formula & symmetry & system & functional & remark & result \\
\hline
CuNiF$_6$ & R$\bar{3}$ & T = 300 K & r2SCAN+U & - & κ$_{ph}$ 12 W m-1 K-1; k$_L$ (no isotope scattering) 12 W m-1 K-1; lattice thermal conductivity at a grain size of 100 nm 8.6 W m-1 K-1; thermal diffusivity due to phonons 3.9 mm²/s; heat capacity at constant volume (C$_v$) 3.03 MJ/(m³ K); heat-capacity-weighted anharmonic linewidth (% of frequency) 1.8 \\
CsTi$_2$Cl$_7$ & P2/c & T = 600 K & r2SCAN+U+rVV10 & - & κ$_{ph}$ 0.57 W m-1 K-1; k$_L$ (no isotope scattering) 0.58 W m-1 K-1; lattice thermal conductivity at a grain size of 100 nm 0.53 W m-1 K-1; thermal diffusivity due to phonons 0.37 mm²/s; heat capacity at constant volume (C$_v$) 1.57 MJ/(m³ K); heat-capacity-weighted anharmonic linewidth (% of frequency) 6.6 \\
LiCrS$_2$ & P$\bar{3}$m1 & T = 300 K & r2SCAN & - & κ$_L$ along a 14 W m-1 K-1; κ$_L$,b 14 W m-1 K-1; LTC along the c-axis 2.7 W m-1 K-1 \\
Ge$_2$SiAs$_3$ & C2/m & T = 600 K & r2SCAN+rVV10 & - & κ$_{ph}$ 7.8 W m-1 K-1; k$_L$ (no isotope scattering) 8.0 W m-1 K-1; lattice thermal conductivity at a grain size of 100 nm 4.6 W m-1 K-1; thermal diffusivity due to phonons 4.5 mm²/s; heat capacity at constant volume (C$_v$) 1.73 MJ/(m³ K); heat-capacity-weighted anharmonic linewidth (% of frequency) 1.0 \\
MnPtSe$_4$ & C2/m & T = 300 K & r2SCAN+rVV10 & - & κ$_L$ along a 5.2 W m-1 K-1; κ$_L$,b 24 W m-1 K-1; LTC along the c-axis 15 W m-1 K-1 \\
HfFeRuGe & F$\bar{4}$3m & T = 300 K & r2SCAN & - & κ$_{ph}$ 14 W m-1 K-1; k$_L$ (no isotope scattering) 16 W m-1 K-1; lattice thermal conductivity at a grain size of 100 nm 9.4 W m-1 K-1; thermal diffusivity due to phonons 5.2 mm²/s; heat capacity at constant volume (C$_v$) 2.73 MJ/(m³ K); heat-capacity-weighted anharmonic linewidth (% of frequency) 0.44 \\
MnTa2Se4 & C2/m & at 600 K & r2SCAN & metallic, and in good metals electrons carry most of the heat; the lattice part leaves out scattering by electrons, so may be too high & κ$_L$ along a 1.0 W m-1 K-1; κ$_L$,b 2.1 W m-1 K-1; LTC along the c-axis 1.7 W m-1 K-1 \\
SrTa$_2$O$_6$ (strontium metatantalate) & C2/m & T = 600 K & r2SCAN & - & κ$_{ph}$ 3.7 W m-1 K-1; k$_L$ (no isotope scattering) 3.7 W m-1 K-1; lattice thermal conductivity at a grain size of 100 nm 2.8 W m-1 K-1; thermal diffusivity due to phonons 1.4 mm²/s; heat capacity at constant volume (C$_v$) 2.59 MJ/(m³ K); heat-capacity-weighted anharmonic linewidth (% of frequency) 3.9 \\